DFT results

Sr$_4$In$_2$Hg$_6$Sn$_3$Ge$_5$ [Fmm2]
functional: PBEsol
formation energy from the elements: -0.32 eV per atom

ScGaB$_2$O$_6$ [R$\bar{3}$]
functional: HSE06
formation energy from the elements: -2.71 eV per atom

TiZr2SSe5 [P3m1]
functional: rev-vdW-DF2
formation energy from the elements: -1.34 eV per atom

Mg4PbSiO8 [P3m1]
functional: rSCAN
remark: doubtful: it includes the strain energy of another functional's geometry
formation energy from the elements: -2.46 eV per atom

Sr3Ca3As4N2 [P-62m]
functional: SCAN
remark: doubtful: it includes the strain energy of another functional's geometry
formation energy from the elements: -0.89 eV per atom

Cd$_2$Zn$_3$STe$_4$ [R3m]
functional: vdW-DF2
remark: doubtful: it includes the strain energy of another functional's geometry
formation energy from the elements: -0.46 eV per atom

Sr$_3$Ta$_2$HfO$_9$ [P$\bar{3}$m1]
functional: r2SCAN
formation energy from the elements: -3.28 eV per atom

KAgHgS$_2$ [P1]
functional: SevenNet-0 (machine-learned potential)
formation energy from the elements: -0.49 eV per atom

AuCu$_2$Ag [I$\bar{4}$m2]
functional: r2SCAN
formation energy from the elements: 0.02 eV per atom

argyrodite Li$_6$PO$_5$Cl
functional: LDA
formation energy from the elements: -2.40 eV per atom

HfMn2Al5 [I4/mmm]
functional: PET-OMat-S (machine-learned potential)
formation energy from the elements: -0.34 eV per atom

C18H15IF3NO [P1]
functional: r2SCAN+D3(BJ)
formation energy from the elements: -0.29 eV per atom

MgCd$_2$Sn$_2$Se$_5$ [R$\bar{3}$m], ordered R$\bar{3}$m structure with 20% unlike-atom pairs
functional: PET-OMAD-S (machine-learned potential)
formation energy from the elements: -0.60 eV per atom

LiMnSb [P4/nmm]
functional: r2SCAN
remark: not the ground state; doubtful
formation energy from the elements: -0.41 eV per atom

Cu$_4$CdAl [C2/m]
functional: PBEsol+D3(BJ)
remark: doubtful: it includes the strain energy of another functional's geometry
formation energy from the elements: -0.05 eV per atom

InSc$_3$N$_3$Sb [P3m1]
functional: HSE06
remark: doubtful: it includes the strain energy of another functional's geometry
formation energy from the elements: -1.21 eV per atom

Ti$_2$RuNi$_2$Si$_5$ [I4mm], ordered I4mm structure with 56% unlike-atom pairs
functional: r2SCAN
formation energy from the elements: -0.41 eV per atom

CsAlSe3 [Cc]
functional: PBEsol
formation energy from the elements: -0.90 eV per atom

Hf$_2$OsSi$_2$ [C2/m]
functional: r2SCAN
remark: doubtful: it includes the strain energy of another functional's geometry
formation energy from the elements: -0.85 eV per atom

FePd2Co2Pt4 [Cm]
functional: PET-OMat-S (machine-learned potential)
formation energy from the elements: -0.09 eV per atom

KLaNb2O6 [C2/m]
functional: PBEsol
formation energy from the elements: -2.67 eV per atom

grumiplucite (HgBi$_2$S$_4$) [C2/m]
functional: PBEsol
formation energy from the elements: -0.36 eV per atom

Cu$_2$Pd$_2$In$_3$Sn [Pmm2]
functional: PBEsol
formation energy from the elements: -0.22 eV per atom

RuCl2F6 [R-3, no. 148]
functional: LDA
remark: doubtful: it includes the strain energy of another functional's geometry
formation energy from the elements: -1.46 eV per atom

Nb$_5$W$_4$ [I4/mmm]
functional: MACE-MPA-0 (machine-learned potential)
formation energy from the elements: -0.05 eV per atom

BaCuZnGe$_2$ [I$\bar{4}$m2]
functional: r2SCAN
formation energy from the elements: -0.39 eV per atom

Mg$_2$GdAg [I4/mmm]
functional: PBEsol
formation energy from the elements: -0.10 eV per atom

AgRhGeS$_4$ [Imma]
functional: PBEsol
formation energy from the elements: -0.46 eV per atom

CoNiAgCu [Pmm2]
functional: HSE06
remark: doubtful: it includes the strain energy of another functional's geometry
formation energy from the elements: 0.16 eV per atom

MgPd$_2$Ga [Fm$\bar{3}$m]
functional: WC
formation energy from the elements: -0.72 eV per atom

2H-NbS2 [P63/mmc], started as trigonal prismatic (2H)
functional: rVV10
formation energy from the elements: -1.16 eV per atom
experiment: NbS2 (phase not stated): formation enthalpy -356 kJ/mol (298.15 K)

GaB$_2$Sb$_3$ [Imm2]
functional: PET-MAD-S 1.6 (machine-learned potential)
formation energy from the elements: 0.21 eV per atom